* hydroxylated α-cristobalite SiO2(101) (single silanols, 4.9 OH/nm²), band of the O-H stretch of hydrogen-bonded OH bonded to Si (one mode per cell) at the reacting site before the step O-HfCl3* + MeOH → O-HfCl2(OMe)* + HCl (earlier: HfCl4 binds at O-H and loses Cl as HCl), computational cell 1.6 nm² in area: PBEsol (remark: not checked against measurements; rough, from few k-points) IIR per cell (in-plane, x + y) 770 km/mol
* Si(100)-(2×1), with one H on each dimer atom, band of the antisymmetric Hf-O stretch of O bonded to C and Hf (mixed with the O-C stretch of CH3 bonded to O; one mode per cell) at the reacting site after the step Si-H* + Hf(OMe)4 → Si-Hf(OMe)3* + MeOH, 1.2 nm² cell: PBEsol (remark: not checked against measurements; the product may have lower forms) infrared intensity per cell for polarization perpendicular to the surface 0.0 km/mol
* β-Si3N4(0001) (NH2: 6.0 nm⁻², NH: 6.0 nm⁻²), band of the symmetric N-C stretch of CH3 bonded to N (3 modes per cell) at the reacting site after the step N-H* + Hf(NMe2)4 → N-Hf(NMe2)3* + HNMe2, computational cell 1.5 nm² in area: PBEsol (remark: not checked against measurements; the product may have lower forms; rough, from few k-points) IIR per cell (in-plane, x + y) 430 km/mol
* amorphous InGaZnO4 surface model (OH coverage = 6.9 nm⁻²), band of the wag of SiH2 bonded to N and O (one mode per cell) at the reacting site before the step O-SiH2(NHtBu)* + H2O → O-SiH2(OH)* + tBuNH2 (earlier: SiH2(NHtBu)2 binds at O-H and loses NHtBu as tBuNH2), computational cell 1.2 nm² in area: PBEsol (remark: not checked against measurements; one small patch, and a learned potential made the glass; rough, from few k-points) IIR per cell (in-plane, x + y) 420 km/mol